Relaxed structures from a DFT study of Nb on Si's site at the Si core of the basal 30° Shockley partial in SiC (P63mc)

They can include metastable forms and reference structures, such as a clean host or a free molecule. Learned potentials proposed many of the starting structures, and made any amorphous part.

The defect in the dipole's cell (C448NbSi447, net moment 1 μB), relaxed in r2SCAN:
896
Lattice="19.1785 -20.1684 -0.681 18.2296 20.1684 0.7312 0 0 12.3107" pbc="T T T"
C 20.696 -0.314 0.021
Si 11.868 0.265 0.049
Si 17.141 0.311 0.038
Si 20.81 -2.203 0.143
C 15.392 -0.33 0.092
C 17.274 -17.957 0.185
Si 20.837 -17.332 0.191
C 20.889 -15.442 0.246
C 20.893 -5.357 0.248
Si 19.102 -4.73 0.234
C 19.046 -2.835 0.165
C 24.403 -2.844 0.203
Si 15.489 -2.219 0.197
Si 26.179 -2.189 0.24
C 15.556 -15.433 0.28
Si 19.115 -14.809 0.256
C 19.142 -12.913 0.288
C 24.502 -12.928 0.314
Si 15.586 -12.287 0.323
Si 20.926 -12.291 0.29
C 15.593 -10.402 0.325
C 20.932 -10.4 0.303
Si 17.37 -9.772 0.302
Si 22.713 -9.766 0.325
C 17.362 -7.879 0.287
C 22.704 -7.866 0.321
Si 15.582 -7.26 0.3
Si 20.917 -7.247 0.287
C 15.561 -5.375 0.275
Si 13.781 -4.755 0.314
Si 24.457 -4.722 0.289
C 13.74 -2.862 0.278
Si 10.249 -2.318 0.338
C 13.808 -12.901 0.362
C 10.258 -10.387 0.428
C 26.288 -10.406 0.386
Si 12.038 -9.772 0.376
C 12.033 -7.89 0.357
Si 10.253 -7.284 0.418
Si 26.284 -7.218 0.395
C 10.249 -5.412 0.422
C 26.276 -5.306 0.365
Si 28.071 -9.772 0.452
C 28.066 -7.86 0.478
Si 8.479 -4.784 0.496
Si 29.896 -4.712 0.55
C 8.486 -2.906 0.535
C 31.676 -5.356 0.595
C 29.946 -2.824 0.614
Si 4.999 -2.221 0.649
Si 8.667 0.248 0.592
C 3.221 -2.844 0.664
Si 31.757 -2.193 0.687
C 5.075 -0.327 0.747
C 31.899 -0.297 0.831
Si 3.328 0.312 0.775
Si 35.428 0.321 0.832
Si 30.161 0.351 0.901
C 3.427 2.203 0.871
Si 7.051 2.787 0.937
C 8.848 2.115 0.99
C 30.21 2.249 1.013
Si 33.744 2.846 0.953
C 7.091 4.684 0.995
Si 5.304 5.337 0.963
Si 7.112 7.858 1.041
Si 28.481 2.977 1.142
Si 10.698 5.296 1.123
Si 32.02 5.377 1.065
C 10.69 7.211 1.125
C 28.499 4.841 1.171
Si 26.714 5.427 1.244
C 26.71 7.304 1.234
Si 12.473 7.852 1.207
Si 28.49 7.908 1.174
C 12.465 9.752 1.216
Si 24.927 10.401 1.229
C 24.929 12.282 1.224
Si 12.474 12.919 1.247
C 24.986 2.257 1.319
C 12.497 4.683 1.26
C 23.177 4.758 1.327
Si 16.076 5.35 1.331
Si 21.401 5.375 1.348
C 16.052 7.246 1.285
C 21.382 7.267 1.312
Si 17.827 7.877 1.306
Si 23.152 7.901 1.288
C 17.818 9.766 1.293
C 23.149 9.78 1.268
Si 14.249 10.388 1.262
Si 19.597 10.4 1.293
C 14.255 12.289 1.281
C 19.604 12.293 1.3
Si 17.828 12.915 1.308
Si 23.159 12.91 1.27
C 17.854 14.805 1.337
C 23.174 14.792 1.3
Si 16.082 15.438 1.336
Si 21.411 15.431 1.336
C 14.339 2.19 1.426
C 19.702 2.216 1.436
Si 12.524 2.786 1.356
Si 17.915 2.837 1.433
Si 23.216 2.87 1.38
C 17.864 4.726 1.362
C 16.135 17.333 1.396
Si 17.925 17.964 1.413
Si 19.798 0.32 1.546
Si 25.034 0.353 1.481
C 18.009 19.859 1.491
C 18.053 -0.322 1.582
C 23.304 -0.3 1.56
Si 14.45 0.298 1.605
C 19.934 -17.959 1.716
Si 18.17 -17.328 1.733
C 16.39 -2.846 1.736
C 21.717 -2.828 1.707
Si 18.145 -2.211 1.692
Si 23.486 -2.189 1.704
C 12.661 -0.351 1.697
C 18.218 -15.438 1.789
Si 16.449 -14.804 1.819
Si 21.794 -14.815 1.795
C 21.82 -12.917 1.827
Si 18.253 -12.289 1.832
C 18.26 -10.401 1.84
Si 20.039 -9.769 1.84
C 14.695 -7.879 1.848
C 20.03 -7.873 1.828
Si 18.247 -7.253 1.819
C 18.223 -5.365 1.785
C 23.574 -5.349 1.832
Si 16.439 -4.739 1.796
Si 21.776 -4.723 1.783
C 27.192 -2.746 1.836
Si 12.827 -2.234 1.81
C 16.473 -12.911 1.852
Si 12.926 -12.271 1.913
Si 23.607 -12.295 1.851
C 12.929 -10.394 1.906
C 23.609 -10.399 1.871
Si 14.703 -9.77 1.867
Si 25.393 -9.764 1.916
C 25.386 -7.853 1.924
Si 12.913 -7.265 1.884
Si 23.594 -7.239 1.868
C 12.894 -5.378 1.869
Si 11.113 -4.757 1.945
Si 27.185 -4.669 1.917
Si 9.364 -9.772 1.975
C 9.362 -7.897 1.962
Si 7.589 -7.275 2.022
Si 28.964 -7.231 2.036
C 7.598 -5.4 2.045
C 11.066 -2.831 1.952
C 28.972 -5.328 2.054
Si 5.839 -4.749 2.105
Si 7.665 -2.259 2.117
Si 29.037 -2.159 2.132
Si 32.583 -4.723 2.157
C 5.877 -2.856 2.162
C 32.636 -2.827 2.223
Si 2.35 -2.208 2.213
C 7.828 -0.367 2.195
Si 27.588 0.542 2.247
Si 34.435 -2.201 2.262
C 2.423 -0.314 2.291
Si 0.672 0.319 2.312
Si 6.027 0.287 2.276
C 29.247 -0.286 2.419
C 34.528 -0.306 2.36
Si 32.771 0.331 2.394
C 6.127 2.175 2.443
Si 4.346 2.82 2.427
C 32.85 2.221 2.488
C 4.396 4.713 2.486
Si 9.781 2.727 2.62
Si 31.096 2.865 2.557
C 9.791 4.645 2.626
C 31.129 4.754 2.611
Si 8.001 5.309 2.559
C 8.008 7.22 2.585
C 27.612 2.356 2.693
Si 29.374 5.426 2.696
C 29.38 7.303 2.706
Si 9.793 7.848 2.654
C 9.787 9.753 2.681
Si 11.57 10.39 2.746
Si 25.851 2.918 2.825
C 25.826 4.793 2.8
Si 13.395 5.329 2.801
Si 24.054 5.399 2.848
C 13.375 7.23 2.761
C 24.043 7.284 2.823
Si 15.154 7.866 2.812
Si 20.493 7.886 2.849
Si 25.818 7.906 2.779
C 15.144 9.758 2.807
C 20.486 9.772 2.831
C 25.815 9.78 2.76
Si 16.926 10.394 2.83
Si 22.262 10.404 2.811
C 11.57 12.297 2.772
C 16.932 12.291 2.842
C 22.268 12.292 2.812
Si 15.153 12.914 2.829
Si 20.496 12.915 2.839
C 11.607 2.136 2.898
C 22.349 2.231 2.941
C 15.19 4.713 2.87
C 20.525 4.737 2.899
Si 18.744 5.362 2.894
C 18.72 7.256 2.853
C 15.179 14.807 2.86
C 20.518 14.802 2.869
Si 18.75 15.436 2.886
C 18.797 17.33 2.942
C 26.037 -0.253 3.009
C 17.035 2.206 2.981
Si 15.238 2.824 2.954
Si 20.572 2.849 2.961
C 15.401 -0.334 3.136
C 20.683 -0.313 3.11
Si 17.146 0.31 3.096
Si 22.425 0.335 3.07
C 19.043 -2.835 3.247
Si 20.806 -2.2 3.224
C 17.274 -17.955 3.262
Si 20.84 -17.332 3.267
C 20.89 -15.442 3.323
Si 19.116 -14.808 3.333
C 15.562 -5.375 3.349
C 20.892 -5.356 3.329
Si 19.101 -4.73 3.314
C 13.741 -2.866 3.335
C 24.438 -2.794 3.275
Si 15.489 -2.222 3.263
Si 26.226 -2.121 3.295
Si 11.791 0.255 3.298
C 15.557 -15.432 3.357
C 13.81 -12.901 3.439
C 19.143 -12.913 3.366
C 24.5 -12.925 3.392
Si 15.587 -12.286 3.398
Si 20.926 -12.291 3.368
C 15.594 -10.402 3.399
C 20.932 -10.4 3.381
Si 17.37 -9.772 3.379
Si 22.713 -9.767 3.404
C 12.033 -7.891 3.434
C 17.362 -7.879 3.363
C 22.703 -7.868 3.402
Si 15.582 -7.26 3.378
Si 20.916 -7.247 3.367
C 26.277 -5.309 3.445
Si 13.782 -4.757 3.386
Si 24.473 -4.696 3.364
C 10.256 -10.386 3.506
C 26.288 -10.406 3.464
Si 12.037 -9.772 3.451
Si 28.07 -9.772 3.53
Si 10.253 -7.285 3.486
Si 26.283 -7.218 3.474
C 10.248 -5.415 3.493
C 28.065 -7.86 3.556
Si 8.476 -4.79 3.585
Si 29.891 -4.699 3.623
C 8.474 -2.916 3.646
Si 10.228 -2.316 3.599
C 31.671 -5.35 3.672
C 3.222 -2.844 3.735
C 29.93 -2.799 3.684
Si 5.001 -2.221 3.718
Si 31.745 -2.186 3.764
C 5.085 -0.327 3.79
Si 3.333 0.312 3.831
Si 8.594 0.263 3.841
C 31.85 -0.291 3.915
Si 35.429 0.322 3.908
C 3.431 2.202 3.945
Si 30.085 0.357 3.982
Si 7.037 2.802 4.022
Si 33.744 2.849 4.029
Si 5.301 5.342 4.042
C 8.813 2.138 4.086
C 30.203 2.242 4.097
C 7.083 4.695 4.075
Si 32.022 5.377 4.141
Si 7.111 7.858 4.119
C 10.218 -0.507 4.161
Si 28.469 2.919 4.217
C 28.485 4.799 4.241
Si 10.7 5.296 4.197
C 10.691 7.21 4.201
C 12.503 4.688 4.331
Si 26.713 5.416 4.319
C 26.711 7.296 4.311
Si 12.473 7.851 4.284
Si 28.488 7.91 4.25
C 12.465 9.752 4.294
C 23.15 9.778 4.344
Si 14.249 10.389 4.339
Si 24.927 10.402 4.305
C 24.929 12.283 4.3
Si 12.471 12.922 4.325
Si 23.159 12.91 4.346
C 24.995 2.262 4.395
Si 12.536 2.796 4.428
C 17.863 4.725 4.441
C 23.181 4.755 4.404
Si 16.075 5.348 4.409
Si 21.404 5.374 4.424
C 16.051 7.245 4.363
C 21.384 7.266 4.389
Si 17.827 7.876 4.384
Si 23.154 7.898 4.364
C 17.818 9.765 4.371
Si 19.597 10.399 4.371
C 14.253 12.291 4.359
C 19.604 12.293 4.378
Si 17.828 12.915 4.385
C 17.854 14.804 4.415
C 23.175 14.793 4.373
Si 16.083 15.438 4.413
Si 21.411 15.432 4.411
Si 25.108 0.369 4.513
C 14.356 2.191 4.498
C 19.7 2.216 4.516
Si 17.912 2.836 4.512
Si 23.222 2.867 4.454
C 16.137 17.333 4.472
Si 17.926 17.964 4.491
C 23.357 -0.289 4.605
Si 19.788 0.32 4.628
C 18.009 19.859 4.569
C 18.034 -0.32 4.665
Si 14.535 0.298 4.667
C 19.938 -17.959 4.792
Si 18.173 -17.328 4.809
C 16.379 -2.843 4.816
C 21.728 -2.821 4.78
Si 18.138 -2.209 4.771
Si 23.5 -2.175 4.774
C 12.846 -0.366 4.754
C 18.22 -15.438 4.866
Si 16.451 -14.802 4.895
Si 21.791 -14.811 4.873
C 16.473 -12.91 4.929
C 21.818 -12.914 4.905
Si 18.254 -12.289 4.91
Si 23.607 -12.296 4.929
C 18.26 -10.401 4.918
C 23.61 -10.399 4.949
Si 14.708 -9.776 4.944
Si 20.038 -9.769 4.918
C 14.705 -7.892 4.926
C 20.028 -7.873 4.906
Si 18.245 -7.253 4.897
Si 23.596 -7.233 4.942
C 12.927 -5.418 4.946
C 18.22 -5.364 4.864
C 23.579 -5.338 4.903
Si 16.434 -4.737 4.875
Si 21.781 -4.718 4.859
C 27.193 -2.733 4.908
Si 12.872 -2.261 4.884
Si 12.926 -12.272 4.988
C 12.929 -10.394 4.983
Si 25.393 -9.763 4.994
C 9.365 -7.888 5.041
C 25.386 -7.851 5.003
Si 12.93 -7.285 4.962
Si 11.153 -4.837 5.019
Si 27.186 -4.66 4.988
C 11.166 -3.008 5.021
Si 9.365 -9.768 5.053
Si 7.588 -7.276 5.101
Si 28.964 -7.228 5.111
C 7.59 -5.404 5.126
C 28.972 -5.323 5.128
Si 5.829 -4.755 5.183
Si 32.583 -4.724 5.232
C 5.844 -2.869 5.242
Si 7.602 -2.251 5.199
Si 29.02 -2.148 5.217
C 32.638 -2.827 5.293
Si 2.358 -2.209 5.29
Si 34.436 -2.201 5.335
C 7.615 -0.358 5.295
C 2.444 -0.313 5.366
C 34.53 -0.305 5.428
Si 0.682 0.318 5.386
Si 5.93 0.303 5.367
C 29.158 -0.261 5.503
Si 32.774 0.332 5.452
C 6.102 2.188 5.524
Si 4.335 2.832 5.508
C 32.851 2.223 5.561
Si 31.098 2.866 5.627
C 4.389 4.72 5.564
Si 8.003 5.309 5.636
Si 9.8 2.74 5.688
C 9.797 4.652 5.703
C 31.13 4.754 5.684
C 8.008 7.221 5.663
Si 9.793 7.847 5.731
C 27.59 2.37 5.778
Si 29.373 5.421 5.757
C 13.374 7.228 5.84
C 29.379 7.298 5.775
C 9.788 9.753 5.758
C 25.816 9.781 5.836
Si 11.569 10.391 5.823
C 11.569 12.299 5.849
C 10.244 -0.515 5.901
Si 25.837 2.93 5.902
C 25.823 4.799 5.88
Si 13.393 5.325 5.882
Si 24.052 5.402 5.926
C 18.721 7.256 5.93
C 24.043 7.286 5.901
Si 15.153 7.865 5.89
Si 20.494 7.885 5.926
Si 25.819 7.906 5.855
C 15.144 9.758 5.885
C 20.486 9.771 5.908
Si 16.925 10.394 5.907
Si 22.263 10.404 5.888
C 16.932 12.291 5.919
C 22.269 12.293 5.889
Si 15.153 12.914 5.907
Si 20.497 12.916 5.916
C 15.18 14.806 5.936
C 20.52 14.803 5.946
C 11.637 2.154 5.958
C 22.358 2.231 6.017
Si 15.233 2.823 6.035
Si 20.576 2.848 6.037
C 15.188 4.713 5.951
C 20.528 4.736 5.975
Si 18.745 5.361 5.971
Si 18.752 15.436 5.963
C 18.802 17.331 6.018
C 25.946 -0.285 6.066
Si 22.455 0.336 6.128
Si 27.59 0.553 6.141
C 17.032 2.206 6.063
C 15.391 -0.33 6.248
C 20.704 -0.311 6.178
Si 11.867 0.265 6.205
Si 17.14 0.312 6.194
C 17.276 -17.955 6.336
Si 20.838 -17.332 6.346
C 19.049 -2.834 6.321
Si 20.814 -2.199 6.298
C 15.557 -15.431 6.432
C 20.889 -15.442 6.401
Si 19.116 -14.808 6.411
C 19.142 -12.913 6.444
Si 20.926 -12.29 6.446
C 17.361 -7.879 6.442
Si 20.917 -7.245 6.443
C 15.561 -5.375 6.43
C 20.894 -5.354 6.404
Si 19.103 -4.729 6.39
Si 24.471 -4.698 6.441
C 13.74 -2.862 6.434
C 24.429 -2.801 6.353
Si 15.488 -2.219 6.353
Si 26.207 -2.139 6.364
C 13.809 -12.899 6.515
C 24.502 -12.928 6.469
Si 15.587 -12.286 6.477
C 15.594 -10.402 6.48
C 20.932 -10.399 6.459
C 26.288 -10.405 6.542
Si 12.037 -9.772 6.53
Si 17.37 -9.771 6.458
Si 22.714 -9.764 6.481
C 12.033 -7.89 6.512
C 22.705 -7.863 6.478
Si 15.582 -7.26 6.456
C 26.279 -5.301 6.521
Si 13.78 -4.755 6.469
Si 10.249 -2.318 6.494
C 10.257 -10.387 6.581
Si 28.071 -9.771 6.607
C 28.066 -7.859 6.632
Si 10.253 -7.284 6.573
Si 26.284 -7.214 6.551
C 10.249 -5.412 6.578
C 31.674 -5.352 6.748
Si 8.479 -4.784 6.651
Si 29.896 -4.701 6.695
C 8.486 -2.906 6.691
C 29.942 -2.803 6.75
Si 8.667 0.248 6.747
C 3.221 -2.844 6.819
Si 4.999 -2.221 6.804
Si 31.759 -2.192 6.835
C 5.076 -0.327 6.903
Si 3.328 0.312 6.929
C 31.89 -0.296 6.975
Si 30.153 0.346 7.045
Si 35.434 0.323 6.977
C 3.428 2.203 7.026
C 8.848 2.114 7.145
Si 7.051 2.787 7.093
Si 33.747 2.85 7.103
Si 5.304 5.337 7.119
C 30.207 2.245 7.169
C 7.091 4.684 7.151
Si 32.023 5.379 7.216
Si 7.112 7.859 7.197
Si 28.485 2.976 7.29
C 28.494 4.832 7.315
Si 10.698 5.296 7.278
C 10.69 7.211 7.28
Si 28.49 7.91 7.325
C 12.497 4.684 7.416
Si 26.713 5.423 7.397
C 16.052 7.246 7.44
C 26.71 7.3 7.388
Si 12.473 7.852 7.362
Si 23.154 7.898 7.442
C 12.465 9.752 7.371
C 17.818 9.765 7.448
C 23.15 9.778 7.422
Si 14.249 10.389 7.417
Si 19.597 10.4 7.448
Si 24.927 10.401 7.383
C 14.254 12.29 7.436
C 24.929 12.282 7.379
Si 12.473 12.921 7.402
Si 23.159 12.909 7.425
C 24.998 2.255 7.477
Si 12.523 2.786 7.512
Si 23.221 2.867 7.535
C 17.864 4.726 7.517
C 23.182 4.754 7.483
Si 16.076 5.35 7.486
Si 21.404 5.374 7.502
C 21.384 7.266 7.468
Si 17.828 7.876 7.461
C 19.604 12.293 7.454
Si 17.829 12.915 7.462
C 17.854 14.804 7.492
C 23.175 14.792 7.456
Si 16.083 15.438 7.489
Si 21.411 15.431 7.491
C 16.137 17.333 7.546
Si 25.075 0.36 7.606
C 14.339 2.19 7.582
C 19.703 2.216 7.59
Si 17.915 2.838 7.588
Si 17.927 17.964 7.566
C 18.012 19.859 7.641
C 18.055 -0.322 7.737
C 23.345 -0.296 7.701
Si 19.801 0.321 7.699
Si 18.146 -2.21 7.847
Si 14.449 0.299 7.76
C 19.934 -17.959 7.87
Si 18.171 -17.328 7.887
C 18.218 -15.439 7.944
C 18.223 -5.365 7.94
Si 21.78 -4.719 7.937
C 16.391 -2.846 7.892
C 21.728 -2.822 7.86
Si 23.5 -2.182 7.858
C 12.661 -0.351 7.853
Si 16.449 -14.804 7.973
Si 21.794 -14.815 7.95
C 16.473 -12.911 8.007
C 21.82 -12.917 7.983
Si 18.253 -12.289 7.988
Si 23.607 -12.295 8.006
C 18.26 -10.401 7.995
C 23.61 -10.398 8.025
Si 14.704 -9.769 8.022
Si 20.039 -9.769 7.995
C 14.695 -7.879 8.003
C 20.029 -7.873 7.983
Si 12.913 -7.265 8.039
Si 18.247 -7.253 7.974
Si 23.596 -7.232 8.021
C 12.893 -5.378 8.024
C 23.58 -5.336 7.982
Si 16.439 -4.739 7.951
C 27.209 -2.718 7.984
Si 12.827 -2.234 7.965
Si 12.928 -12.269 8.065
C 12.93 -10.393 8.061
Si 9.365 -9.772 8.13
Si 25.394 -9.761 8.071
C 9.362 -7.897 8.118
C 25.388 -7.848 8.08
Si 11.113 -4.757 8.1
Si 27.192 -4.656 8.065
C 11.066 -2.831 8.107
Si 7.589 -7.275 8.178
Si 28.965 -7.229 8.187
C 7.598 -5.4 8.201
C 28.975 -5.324 8.202
Si 5.839 -4.749 8.26
Si 32.586 -4.726 8.309
C 5.876 -2.856 8.318
Si 7.665 -2.259 8.272
Si 29.061 -2.164 8.293
C 32.643 -2.829 8.369
Si 2.35 -2.208 8.368
Si 34.441 -2.201 8.411
C 7.827 -0.367 8.351
C 2.423 -0.314 8.445
Si 6.027 0.287 8.431
C 34.547 -0.306 8.501
Si 0.672 0.319 8.465
Si 32.798 0.334 8.526
Si 27.654 0.554 8.509
C 29.297 -0.296 8.593
C 6.126 2.174 8.599
C 32.858 2.224 8.635
Si 4.345 2.819 8.583
C 4.396 4.713 8.641
Si 31.105 2.87 8.706
Si 8.001 5.309 8.714
C 8.008 7.22 8.741
Si 9.781 2.727 8.776
C 9.791 4.645 8.781
C 31.133 4.758 8.76
Si 29.38 5.434 8.839
Si 9.793 7.848 8.809
C 9.787 9.754 8.835
C 27.625 2.377 8.858
C 13.375 7.23 8.917
C 29.382 7.308 8.853
Si 25.819 7.907 8.934
C 25.816 9.78 8.914
Si 11.57 10.39 8.901
C 11.57 12.298 8.926
Si 25.854 2.924 8.984
C 15.19 4.714 9.025
C 25.83 4.795 8.958
Si 13.395 5.329 8.956
Si 18.744 5.362 9.049
Si 24.055 5.4 9.005
C 18.72 7.256 9.007
C 24.044 7.285 8.979
Si 15.154 7.865 8.967
Si 20.493 7.886 9.003
C 15.145 9.758 8.962
C 20.486 9.772 8.986
Si 16.926 10.394 8.985
Si 22.262 10.404 8.965
C 16.933 12.291 8.997
C 22.268 12.292 8.966
Si 15.154 12.914 8.984
Si 20.496 12.915 8.994
C 15.182 14.806 9.014
C 20.517 14.802 9.024
Si 18.75 15.436 9.041
C 11.606 2.136 9.054
C 17.035 2.206 9.136
C 22.352 2.231 9.094
Si 15.237 2.824 9.109
Si 20.572 2.849 9.115
C 20.525 4.737 9.053
C 18.797 17.33 9.096
C 26.065 -0.242 9.181
Si 17.146 0.311 9.25
Si 22.432 0.337 9.21
C 15.401 -0.334 9.291
C 20.691 -0.313 9.257
C 17.276 -17.956 9.416
Si 20.838 -17.333 9.422
C 19.046 -2.835 9.4
C 24.449 -2.788 9.432
Si 15.489 -2.222 9.417
Si 20.81 -2.201 9.377
C 15.556 -15.432 9.511
C 20.89 -15.442 9.479
Si 19.115 -14.809 9.488
C 19.142 -12.914 9.521
C 24.5 -12.925 9.547
Si 20.926 -12.291 9.523
C 20.932 -10.4 9.536
Si 17.37 -9.772 9.535
C 17.362 -7.879 9.518
Si 15.583 -7.26 9.533
Si 20.916 -7.247 9.52
C 15.562 -5.375 9.504
C 20.893 -5.356 9.481
Si 13.782 -4.757 9.541
Si 19.101 -4.73 9.468
Si 24.478 -4.693 9.52
C 13.741 -2.866 9.49
Si 26.24 -2.122 9.454
Si 11.791 0.255 9.453
C 13.808 -12.9 9.594
Si 15.587 -12.286 9.554
C 15.594 -10.402 9.554
C 26.288 -10.405 9.619
Si 12.038 -9.772 9.607
Si 22.713 -9.767 9.558
C 12.034 -7.89 9.59
C 22.703 -7.867 9.553
Si 10.253 -7.285 9.641
Si 26.286 -7.213 9.629
C 10.248 -5.415 9.648
C 26.284 -5.297 9.598
C 10.258 -10.385 9.66
Si 28.071 -9.77 9.684
C 28.067 -7.858 9.71
Si 8.476 -4.79 9.74
C 31.679 -5.358 9.826
Si 29.901 -4.716 9.771
C 8.474 -2.917 9.802
C 29.955 -2.83 9.824
Si 10.228 -2.316 9.754
C 3.221 -2.844 9.89
Si 5 -2.221 9.874
Si 31.767 -2.189 9.913
C 5.084 -0.327 9.946
C 31.929 -0.294 10.045
Si 3.331 0.312 9.987
Si 8.594 0.262 9.997
Si 30.191 0.347 10.107
Si 35.433 0.321 10.061
C 3.43 2.202 10.101
C 8.812 2.138 10.241
C 30.221 2.246 10.246
Si 7.037 2.802 10.178
Si 33.746 2.848 10.183
C 7.083 4.695 10.23
Si 5.301 5.342 10.197
C 10.218 -0.506 10.317
Si 32.022 5.379 10.296
Si 7.112 7.859 10.274
Si 28.492 2.966 10.368
C 28.501 4.833 10.386
Si 10.7 5.296 10.353
C 10.691 7.211 10.356
Si 12.473 7.851 10.439
Si 28.49 7.911 10.405
C 12.465 9.752 10.449
C 12.503 4.688 10.487
Si 26.716 5.424 10.477
C 16.051 7.245 10.518
C 21.382 7.268 10.545
C 26.711 7.302 10.466
Si 17.827 7.876 10.539
Si 23.153 7.901 10.519
C 17.818 9.765 10.526
C 23.149 9.78 10.499
Si 14.25 10.388 10.495
Si 19.597 10.4 10.526
Si 24.927 10.402 10.461
C 14.256 12.288 10.514
C 19.604 12.293 10.533
C 24.929 12.284 10.455
Si 12.475 12.918 10.48
Si 17.828 12.915 10.541
Si 23.159 12.91 10.501
C 23.175 14.793 10.528
C 24.988 2.275 10.55
Si 12.537 2.796 10.583
Si 23.213 2.876 10.611
C 17.863 4.725 10.596
C 23.178 4.761 10.56
Si 16.075 5.348 10.564
Si 21.401 5.377 10.579
C 17.854 14.805 10.571
Si 16.083 15.438 10.568
Si 21.411 15.432 10.566
C 16.136 17.333 10.627
Si 17.926 17.964 10.646
Si 25.056 0.387 10.656
C 14.356 2.191 10.653
C 19.7 2.215 10.669
Si 17.912 2.836 10.666
C 18.011 19.859 10.724
C 18.036 -0.32 10.817
C 23.336 -0.298 10.758
Si 14.535 0.298 10.822
Si 19.79 0.32 10.779
C 19.937 -17.96 10.949
C 21.727 -2.825 10.933
Si 18.139 -2.21 10.925
Si 23.499 -2.189 10.936
C 12.846 -0.366 10.909
Si 18.171 -17.33 10.966
C 18.218 -15.439 11.022
Si 21.791 -14.812 11.029
C 18.22 -5.365 11.018
Si 16.434 -4.737 11.029
Si 21.779 -4.722 11.013
C 16.38 -2.843 10.97
Si 12.872 -2.261 11.039
Si 16.449 -14.804 11.052
C 16.472 -12.911 11.085
C 21.818 -12.915 11.061
Si 12.927 -12.271 11.145
Si 18.253 -12.29 11.066
Si 23.606 -12.295 11.084
C 12.93 -10.393 11.139
C 18.26 -10.402 11.073
C 23.61 -10.398 11.104
Si 14.708 -9.775 11.1
Si 20.038 -9.769 11.072
Si 25.394 -9.763 11.148
C 14.706 -7.892 11.081
C 20.028 -7.873 11.061
Si 12.93 -7.285 11.117
Si 18.245 -7.253 11.052
Si 23.595 -7.238 11.094
C 12.927 -5.417 11.101
C 23.577 -5.347 11.051
Si 27.191 -4.66 11.148
C 27.205 -2.713 11.076
Si 9.366 -9.768 11.209
C 9.365 -7.889 11.196
C 25.387 -7.851 11.155
Si 11.153 -4.837 11.174
C 11.166 -3.008 11.177
Si 7.588 -7.277 11.257
Si 28.965 -7.23 11.267
C 7.59 -5.404 11.281
C 28.976 -5.324 11.284
Si 5.829 -4.755 11.338
Si 32.584 -4.726 11.389
C 5.844 -2.869 11.397
Si 7.602 -2.251 11.354
Si 2.357 -2.209 11.446
Si 29.087 -2.188 11.363
C 32.639 -2.828 11.452
Si 34.439 -2.201 11.493
C 7.615 -0.358 11.451
C 2.442 -0.313 11.522
Si 0.68 0.318 11.544
Si 5.93 0.303 11.523
C 29.397 -0.365 11.595
C 34.541 -0.307 11.589
Si 32.792 0.331 11.613
C 6.102 2.188 11.679
C 32.857 2.221 11.718
Si 4.335 2.831 11.663
C 4.389 4.72 11.719
Si 9.8 2.74 11.843
Si 31.105 2.868 11.784
C 31.131 4.756 11.841
Si 8.003 5.309 11.791
C 8.009 7.221 11.818
Nb 27.547 0.428 11.927
C 27.605 2.493 11.926
C 9.797 4.652 11.858
Si 29.376 5.429 11.92
C 29.38 7.304 11.933
Si 9.793 7.847 11.886
C 9.788 9.753 11.913
C 25.813 4.819 12.037
Si 13.393 5.325 12.038
C 13.374 7.228 11.995
Si 15.154 7.864 12.045
Si 25.818 7.908 12.011
C 15.144 9.757 12.04
C 25.816 9.783 11.992
Si 11.57 10.39 11.979
Si 22.262 10.405 12.044
C 11.57 12.297 12.004
C 22.269 12.293 12.044
C 10.244 -0.515 12.056
C 11.637 2.154 12.113
Si 25.836 2.953 12.062
C 15.189 4.713 12.106
C 20.525 4.737 12.131
Si 18.744 5.362 12.126
Si 24.045 5.412 12.083
C 18.72 7.256 12.085
C 24.039 7.293 12.057
Si 20.493 7.887 12.082
C 20.486 9.772 12.064
Si 16.926 10.394 12.062
C 16.933 12.29 12.075
Si 15.154 12.914 12.062
Si 20.496 12.916 12.072
C 15.18 14.806 12.092
C 20.519 14.803 12.102
Si 18.751 15.437 12.119
C 17.033 2.206 12.218
C 22.353 2.231 12.171
Si 15.234 2.823 12.19
Si 20.573 2.848 12.192
C 18.8 17.331 12.175
C 25.768 -0.384 12.285
Si 22.441 0.335 12.294
